Zr2Ni2GeSb in I-42d by PBEsol -> atomic volume 17.5 A^3/atom
Ba$_{4}$CoGa$_{8}$Ni$_{3}$ in Cm by SevenNet-l3i5 (machine-learned potential) -> atomic volume 22.6 A^3/atom